Simulation summary

m-hafnium dioxide, In–Ta complex (In_Hf–Ta_Hf), lowest-energy configuration for each charge state / DFT-HSE06 (remark: the supercell may bias an open shell's anisotropy; not checked against measurements) / sensitivity of the defect formation energy to biaxial tensile strain in the (001) plane, charge state +1, electron chemical potential at the VBM 44 meV/% / strain coefficient of the formation energy for uniaxial stress along [100], tension positive, charge state q = +1, E_F = VBM 18 meV/%
monoclinic zirconium oxide [P2₁/c, #14], Sc–vacancy complex (Sc_Zr–V_O), lowest-energy configuration for each charge state / DFT-HSE06 (remark: the supercell may bias an open shell's anisotropy; not checked against measurements) / rate of change of formation energy with (001) in-plane biaxial tensile strain at charge 0 22 meV/% / dE_f/dε (uniaxial stress ∥ [100], tensile ε > 0, q = 0) -3 meV/%